Simulation summary

crystal, case, method, remark, "segregation energy from its most stable form, off the lattice sites beside an empty Cu site, in bulk CuAl2 (negative if bound) [eV]"
S in place of Cu at the metastable CSL interface of Al-terminated θ-CuAl₂ (001) and N-terminated TaN (0001) in the WC structure type, "solute on the most open Cu site, one per 1.08 nm², 3:15 cell match, 15° rotation, TaN strain 0.1% and -3.7%", r²SCAN, "not checked against measurements; an idealized interface, with no sites tried inside the TaN; the clean interface may be only metastable; a lower structure may exist; the solute relaxes over 1 Å off that site", -1.34